Computed values

| Compound | Space group | System | Theory | Remark | Result |
|---|---|---|---|---|---|
| α-quartz SiO2 | P3221 | C on O's site next to P on Si's site, in its lowest form at each charge | hybrid DFT (HSE06) | the supercell may bias an open shell's anisotropy; not checked against measurements | hydrostatic strain-induced shift in formation energy for charge state q = +1 at ΔV/V = -1.5%, with E_F at the valence band maximum -2 meV; hydrostatic strain-induced shift in formation energy for charge state q = +1 at ΔV/V = +1.5%, with E_F at the valence band maximum 6 meV; strain-induced shift in formation energy under -2% in-plane biaxial strain on (001), q = +1, E_F = E_VBM -17 meV; strain-induced shift in formation energy under +2% in-plane biaxial strain on (001), q = +1, E_F = E_VBM 37 meV; change in defect formation energy at -1% strain under uniaxial stress along [100] for charge state +1, most favorable orientation, Fermi level at the VBM -24 meV; change in defect formation energy at +1% strain under uniaxial stress along [100] for charge state +1, most favorable orientation, Fermi level at the VBM -4 meV |
| ordered Hf0.5Zr0.5O2 | Pc | W dopant on a Hf site complexed with a C dopant on an O site, polar orthorhombic phase, Hf and Zr in alternate (001) planes, charge +1, spin 1/2, on the O site with 2 Hf and 1 Zr at a mean 2.11 Å, about C1 symmetry, nucleus: Zr with 6 O at 2.03 to 2.26 Å and 1 C at 2.36 Å, 2.36 Å from the atom with the most spin | hybrid DFT (HSE06) | not checked against measurements; this charge is never the stable one | quadrupolar coupling constant of ⁹¹Zr -28.6 MHz; asymmetry parameter of the electric-field-gradient (EFG) tensor 0.30 |
| 4H-SiC(11-20) with an overlayer of SiO2 | - | Si atom (bonded to 2 O at 1.63 to 1.77 Å and 2 C at 1.86 to 1.88 Å; 3.2 Å from the defect's centre; 0.7 Å into the 4H-SiC from the interface) at a Si vacancy (charge +1; spin moment 1 μB; 0.7 Å into the 4H-SiC from the interface) in a stack | hybrid DFT (HSE06) | one small model of the interface; includes a wider rearrangement of the stack; atoms move off their sites | q_Si (IAO, ground state) 1.41 e |
| bare (0001) surface of hexagonal La2O3 | - | etch step *OH + *OH → *O + H2O(g) (H2O forming from OH and a neighbouring OH; once the site has reacted with 2 HBr), 1.20 nm² cell | r²SCAN+rVV10 | the initial surface may have a lower form | HOMO level of the slab before the etch step (E_vac = 0) -6.45 eV; vacuum-aligned LUMO level of the starting slab -2.28 eV |
| clean (110) face of InAs | - | reaction SiH4(g) → SiH3* + H* (dissociative adsorption; SiH3 goes to the As atom and H to the In atom) at two bonded surface atoms (bare In and bare As), 1.57 nm² cell | RPBE//r²SCAN+rVV10 | r2SCAN+rVV10 missed its lab check on barriers | activation energy with respect to the adsorbed reactant 1.36 eV; apparent barrier referenced to separated reactants 1.51 eV; E_a,rev 0.24 eV; max(E_j − E_i) over all states i and later states j of the reaction path 1.51 eV |
| baddeleyite-type HfO2 | - | interstitial H atom complexed with a Sr dopant on a Hf site, in its lowest form at each charge | DD-r²SCAN | not checked against measurements | V_rel (q = -1, E_F = VBM) 14.0 Å³; ΔV_rel (q = -1, E_F = E_C) 12.7 Å³; gradient of formation energy against tensile biaxial strain, (001) plane, charge -1, p-type limit (E_F at VBM) -317 meV/%; first derivative of the defect formation energy with respect to tensile strain, [100] uniaxial stress, q = -1, Fermi level pinned at the top of the valence band -133 meV/% |
| interstitial O2 in amorphous InGaZnO_x (In:Ga:Zn = 4:1:1) | - | mean over sites beside voids | hybrid DFT (HSE06) | a learned potential made the glass; not checked against measurements; it may sooner change its charge at most sites; a lower hop is often missed; one hop doesn't show how mobile it is; the sites that gave a value needn't be typical | minimum E_a for one intersite jump of O2 (q = 0) 1.72 eV |
| O2 adsorbate on a clean GaP(110) substrate | - | coverage 0.80 per nm², intact | r²SCAN+rVV10 | at best metastable, as a reacted form is lower in r2SCAN+rVV10 | net charge of the adsorbed species by Bader partitioning -1.41 e; VL shift upon adsorption 0.17 eV; adsorbate magnetic moment, Hirshfeld spin analysis, magnitude 0.00 μB |
| NiSi2 | Fm-3m | oxygen trapped by the nickel vacancy, O next to 2 Si | DFT (r2SCAN) | - | nearest O–Si separation 1.66 Å; O–vacancy distance (vacancy on the nearest ideal Ni site) 1.33 Å |
| non-crystalline In–Ga–Zn oxide with [In]:[Ga]:[Zn] = 3:2:1 | - | Ga atom (bonded to 4 O; 3.12 Å from the defect) at interstitial H (charge -1; as H on metal; nearest metals Zn at 1.7 Å, Zn at 1.8 Å, Ga at 3.1 Å, Zn at 3.1 Å and Ga at 3.2 Å) | HSE06 on r²SCAN geometries | such values missed their lab check; a learned potential made the glass; usually not the lowest form at this charge; the sign means little, as η is near 1 | C_Q (e²qQ/h) of ⁷¹Ga -16.6 MHz |
| one N atom on free-standing monolayer h-BN with a 21.8° tilt boundary of pentagons and heptagons, with B-B bonds | - | the relaxed defect's two sides differ, and one is called the upper, where it lands from above | r²SCAN+rVV10 | - | highest harmonic wavenumber of the guest with the sheet frozen 840 cm-1; wavenumber of the guest's 2nd highest vibration in the harmonic approximation (sheet immobilised) 732 cm-1; guest harmonic frequency ω (mode 3 in descending order, sheet held stationary) 417 cm-1 |
| gaseous MoCl(NCMe)2 | - | name: bis(acetonitrile)chloromolybdenum | B2GP-PLYP-D3(BJ)//ωB97X-D3(BJ) | not checked against measurements | vertical ionisation energy (VIE) 7.64 eV; AIE (cation rearranges) 6.84 eV; electron affinity (vertical) 1.01 eV; vertical detachment energy of the anion 1.80 eV |
| bulk AgCl | Fm-3m | etch reaction AgCl(s) + PMe3(g) → AgCl(PMe3)(g) | RPBE//r²SCAN+rVV10 | only r2SCAN+rVV10 has a lab check's verdict | overall ΔE per removed atom -0.60 eV |
| amorphous indium-zinc oxide (1:5 In:Zn) | - | Zn atom (bonded to 4 O; 3.95 Å from the defect) at an O vacancy (charge 0; the missing O was bonded to 1 In and 3 Zn; nearest metals Zn at 1.3 Å, Zn at 1.5 Å, Zn at 2.1 Å, In at 2.6 Å and In at 3.4 Å) | HSE06 on r²SCAN geometries | such values missed their lab check; a learned potential made the glass; includes a lasting rearrangement of the glass | electric quadrupole interaction constant C_Q(⁶⁷Zn) 24.6 MHz |
| AlN | - | missing N atom complexed with a Ca dopant on an Al site, net spin 0 μB at charge +2 and 1 μB at charge +1 | DFT (r2SCAN) | this method missed its lab check | E(+2/+1) - E_VBM 0.82 eV; E_CBM - E(+2/+1) 4.09 eV |
| N2O* → N2* + O* on Rh(111) precovered with 1.3 hfac nm⁻² | - | 1.57 nm² cell, hfac: hexafluoroacetylacetonate | r²SCAN+rVV10//rev-vdW-DF2 | not checked against measurements; the slab's lower magnetic state isn't used | energy of reaction with all species adsorbed separately -2.83 eV |
| amorphous In-Ga-Zn oxide (In:Ga:Zn = 10:1:1) | - | O atom (neighbours In at 2.07 Å (which has 5 O), In at 2.08 Å (5 O), In at 2.17 Å (6 O); 2.62 Å from the defect) at an O vacancy (charge 0; the missing O was bonded to 3 In and 1 Zn; nearest metals In at 2.1 Å, In at 2.1 Å, Zn at 2.6 Å, In at 2.9 Å and Zn at 3.7 Å), 1 eV broadening, energy scale calibrated to ZnO's measured peak | LAK with a full core hole on r²SCAN geometries | not checked against measurements; a learned potential made the glass | O K-edge absorption cross section at the 1st of 3 peaks 1.00 Mb; O K-edge absorption cross section at the 2nd of 3 peaks 0.75 Mb; σ_peak (O K-edge XAS, peak 3 of 3) 0.41 Mb |
| Al3Hf | I4/mmm | suspended (112)-oriented film, 0.7 nm in thickness,, D022 structure, 3 atomic layers | PBEsol on rescaled r²SCAN geometries | not checked against measurements | energy per atom relative to the bulk crystal at 0 K 0.522 eV per atom; excess energy normalized by the nominal surface area at 0 K 1.74 J/m^2 |
| Ge vacancy near the HfO2/Ge(001) interface | - | 1.8 Å into the Ge from interface 1, the upper (001) face of Ge against HfO2, at a site bonded to 4 Ge | hybrid DFT (HSE06) | one site in one model; a metastable level; includes a wider rearrangement of the stack; not converged with the cell's size; this method missed its lab check | thermodynamic charge-state transition energy (-1/-2) measured from the valence band top of amorphous HfO2 2.21 eV; thermodynamic transition level (-1/-2), energy below the conduction band minimum of amorphous HfO2 3.34 eV |
| MoCl5/β-Si3N4(0001) adsorption system, bare surface | - | coverage 0.67 per nm², intact | HSE06-D3//r²SCAN+rVV10 | not checked against measurements; partly dissociated, with a bond stretched by over 18%; the gap nearly closes, so it's sensitive to the cell and method; the surface is metastable, as it has a lower form; at best metastable, as a reacted form is lower in r2SCAN+rVV10 | adsorption energy, negative when adsorption is favourable -3.94 eV |
| diffusion of the pair of substitutional Si and a vacancy on Ni sites along the Σ5 (310)[001] symmetric tilt grain boundary in CsCl-type NiAl | - | - | RPBE | not checked against measurements; a path might leave an antisite behind; a lower path may exist | E_m along [1-30] 3.15 eV |
| amorphous gallium-zinc oxide (5:1 Ga:Zn) | - | O atom (bonded to 2 Ga and 1 Zn; 3.46 Å from the defect) at an O vacancy (charge 0; the missing O was bonded to 1 Ga and 2 Zn; nearest metals Ga at 1.5 Å, Zn at 1.6 Å, Zn at 2.5 Å, Ga at 3.2 Å and Ga at 3.5 Å) | DFT (r2SCAN) | not checked against measurements; a learned potential made the glass; with the core hole its sign may differ | ΔE_B(O 1s, initial state) with respect to the pristine-film O average -0.58 eV; initial-state O 1s core-level shift (CLS) from the same atom's binding energy in the pristine structure -0.05 eV |
| rutile TiO2 | P4_2/mnm | Ru dopant on a Ti site, net spin 1 μB at charge -1 and 0 μB at charge -2 | HISS | depends on the cell's size; such values missed their lab check | vertical emission energy for radiative electron capture at charge state -1 0.08 eV; vertical absorption energy for exciting an electron from the defect at charge -2 to the conduction band 1.38 eV |
| polar Pca2₁ ZrO2 containing Er on 6.25% of cation sites together with compensating O-site vacancies on 1.56% of O sites | - | (111) film at 0% biaxial strain, one quasi-random Zr30Er2O63 cell, uniform polarization reversal with the polar and spacer layers swapping roles | DFT (LDA) | the same calculation in r2SCAN+rVV10 missed its lab check; real films switch at far lower fields | forward intrinsic coercive field (maximum-slope estimate from the switching path) 8.0 MV/cm; intrinsic coercive field from the maximum slope of the switching path, backward 6.4 MV/cm |
| aqueous half-reaction [SnCl2(H2O)4]²⁺ + 2 e⁻ ⇌ [SnCl2(H2O)] + 3 H2O | - | - | r²SCAN-D4/SMD//B3LYP-D4 with 12 explicit outer waters | the method's mean absolute error on like measurements is 0.30 V | standard electrode potential relative to the standard hydrogen electrode (SHE) 0.18 V |
| HCO on Al/Co-terminated CoAl(110) in the presence of preadsorbed Al(CH3) (3.3 × 10¹⁴ cm⁻²) | - | 0.91 nm² cell | rev-vdW-DF2 | - | d(C_ads–Co_surf), shortest 1.86 Å; d(C_ads–Al_surf), shortest 2.49 Å; d(O_ads–Al_surf), shortest 1.94 Å; d(O_ads–Co_surf), shortest 2.06 Å; intramolecular C–H bond length of the adsorbed species 1.11 Å; intramolecular C–O bond length of the adsorbed species 1.37 Å |
| Ru | P6_3/mmc | pair of substitutional aluminum (replacing ruthenium) and interstitial nitrogen atoms, 96-site supercell, 1.99 Å apart, sharing 2 host neighbours, N beside 5 Ru | DFT (r2SCAN) | - | relaxation volume change ΔV_rel on pairing -1.1 Å³; maximum displacement d_max of the host atoms 0.13 Å; QTAIM atomic charge q(Al) 2.09 e; nearest Al–Ru separation 2.57 Å; off-center displacement of Al 0.14 Å; QTAIM atomic charge q(N) -1.33 e |
| Al | Fm-3m | random distribution of Re on the Al sublattice, 12.0 per 100 lattice sites | DFT (PBEsol) | - | N(E_F) 0.40 states/(eV atom) |
| bare θ-TaN(0001), ending in Ta | - | ordered monolayer of the thiol C6H6S (R-SH → RS* + ½ H2, R = phenyl), 3.36 molecules per nm², 1 per cell | optB88-vdW on rev-vdW-DF2 geometries | not checked against measurements; the uncoated surface has a lower, rebuilt form; a ring has leant over, and binds through its carbons | reaction energy per molecule relative to the uncoated surface and gas-phase molecules (negative = favorable) -3.81 eV |
| orthorhombic (Pca2_1) Hf0.5Zr0.5O2(001) ferroelectric capacitor with Ti-terminated TiN(111) electrodes at zero bias | - | 8 cation planes thick, ordered alloy, rock-salt TiN strained to fit the film, abrupt single-domain model, polarization counted from cubic fluorite, with Ta in place of the metal of the electrode's first plane at its top interface, polarized away from the top interface | LDA on r²SCAN+rVV10 geometries | not checked against measurements; the film became distorted at an interface | out-of-plane E-field in the film (negative if depolarizing) -2.8 MV/cm |
| transfer of a CH3CH(CH2)CH3 ligand from adsorbed Al(CH3CH(CH2)CH3)2(EtCp) to the Al/Ru-terminated RuAl(110) surface, leaving Al(CH3CH(CH2)CH3)(EtCp)* | - | - | rev-vdW-DF2 | this method missed its lab check | TS energy vs. gas-phase reactant -3.29 eV |
| amorphous indium-zinc oxide (2:1 In:Zn) | - | O atom (neighbours In at 2.15 Å (which has 6 O), In at 2.16 Å (5 O), In at 2.22 Å (6 O), Zn at 2.39 Å (5 O)), defect-free, quenched sample 5, 1 eV broadening, energy scale calibrated to ZnO's measured peak | r²SCAN with a full core hole | not checked against measurements; a learned potential made the glass | O K-edge absorption cross section at the 1st of 3 peaks 1.05 Mb; O K-edge absorption cross section at the 2nd of 3 peaks 0.71 Mb; σ_peak (O K-edge XAS, peak 3 of 3) 0.43 Mb |